| compound | space group | case | theory | remark | result |
|---|---|---|---|---|---|
| Li2Ag3 | I4/mmm | (001) biaxial strain, ε = +1.6% | PBEsol | doubtful: the k-mesh, or the interpolation on it, may be too coarse | average DOS within approximately ±0.2 eV of the Fermi level 0.283 states/eV per atom |
| GeBi2SeTe3 | - | 2D slab | HSE06 | - | computed min. direct gap 0.732 eV |
| Tl2AlGaSe2Te2 | - | 2D slab | PBEsol | - | average electron effective mass 0.16 mₑ |
| TaW | Amm2 | - | PET-OMat-S (machine-learned potential) | - | V/N 17 A^3/atom |